Simulation summary

Crystal; Case; Method; Remark; Result
Pt substituting for one Rh atom at a depth of 1.8 Å in Rh(100); -; RPBE on rescaled rev-vdW-DF2 geometries; the same calculation in rev-vdW-DF2 missed its lab check on pure metals; "substitution energy E_sub (Pt on the Rh site, elemental solid reference states) 0.00 eV; ΔE_seg (this site minus the equivalent site at 3.7 Å depth) 0.07 eV"
one arsenic atom incorporated on the nickel sublattice of NiSi at 1.7 Å below the Ni/Si-terminated (111) face; lattice constants ordered b < a < c; rev-vdW-DF2; "this method missed its lab check on pure metals; metastable, as the impurity lies over 1 eV lower away from the site"; ΔE for host + AsH3(g) → host with As replacing one Ni + 3/2 H2(g) + Ni(s, ferromagnetic) 1.70 eV
Pt substituting for one W atom at a depth of 1.5 Å in W(100); -; rev-vdW-DF2; this method missed its lab check on pure metals; "substitution energy E_sub (Pt on the W site, elemental solid reference states) 0.40 eV; ΔE_seg (this site minus the equivalent site at 4.6 Å depth) -0.34 eV"
substitutional S at a top-layer Al site of the Al-terminated γ-TiAl(110) surface; Miller indices refer to the four-atom cell; RPBE on rescaled rev-vdW-DF2 geometries; the same calculation in rev-vdW-DF2 missed its lab check on pure metals; "reaction energy for substituting S for Al, consuming H2S(g) and releasing H2(g) and Al(s) -0.98 eV; ΔE_seg (this site minus the equivalent site at 5.5 Å depth) -1.88 eV"
Hf in place of one Nb atom 4.1 Å below the Si-terminated NbSi2(10-12) surface; -; RPBE on rescaled rev-vdW-DF2 geometries; the same calculation in rev-vdW-DF2 missed its lab check on pure metals; substitution energy E_sub (Hf on the Nb site, elemental solid reference states) 0.33 eV
Ni in place of one Si atom in the top plane of the Si-terminated MnP-type RhSi(011) surface; lattice constants ordered b < a < c; BEEF-vdW on rescaled rev-vdW-DF2 geometries; the same calculation in rev-vdW-DF2 missed its lab check on pure metals; "substitution energy relative to bulk Si and ferromagnetic bulk Ni 2.03 eV; ΔE_seg (this site minus the equivalent site at 4.2 Å depth) -0.49 eV"
P_Al defect in the topmost plane of the Al-terminated (110) surface of Al3Ta; -; RPBE on rescaled rev-vdW-DF2 geometries; the same calculation in rev-vdW-DF2 missed its lab check on pure metals; "substitution energy of P for Al (P referenced to gas-phase PH3 minus 3/2 H2, Al to solid Al) -0.09 eV; ΔE_seg (this site minus the equivalent site at 5.3 Å depth) -1.03 eV"
one zinc atom incorporated on the aluminum sublattice of RhAl at 4.3 Å below the Al/Rh-terminated (110) face; -; rev-vdW-DF2; this method missed its lab check on pure metals; substitution energy E_sub (Zn on the Al site, elemental solid reference states) 1.11 eV
Cl in place of one Si atom in the top plane of the Si-terminated C49-TiSi2(021) surface; axes a < c < b, Cl relaxes off the site; BEEF-vdW on rescaled rev-vdW-DF2 geometries; "the same calculation in rev-vdW-DF2 missed its lab check on pure metals; the real surface would probably be partly covered by its own adatoms"; "energy to replace one silicon atom with chlorine, referred to gaseous HCl less half a molecule of H2 and to solid silicon -1.40 eV; ΔE_seg (this site minus the equivalent site at 5.4 Å depth) -4.35 eV"
Mo in place of one Nb atom 2.2 Å below the Nb(110) surface; -; RPBE on rescaled rev-vdW-DF2 geometries; the same calculation in rev-vdW-DF2 missed its lab check on pure metals; "substitution energy E_sub (Mo on the Nb site, elemental solid reference states) -0.19 eV; ΔE_seg (this site minus the equivalent site at 4.6 Å depth) 0.07 eV"
Al-terminated θ-CuAl2(001) surface with one Al atom at 2.3 Å depth replaced by H; H sits at the side of the vacancy, whose formation is included; BEEF-vdW on rescaled rev-vdW-DF2 geometries; the same calculation in rev-vdW-DF2 missed its lab check on pure metals; "substitution energy (H taken from gaseous ½ H2, Al returned to solid Al) 1.27 eV; ΔE_seg (this site minus the equivalent site at 4.7 Å depth) -0.21 eV"
Ta on Ti's site in amorphous Ti42Si8N50; mean over sites; r2SCAN; "not checked against measurements; a learned potential made the glass"; substitutional formation energy referenced to bulk Ta and bulk Ti 1.25 eV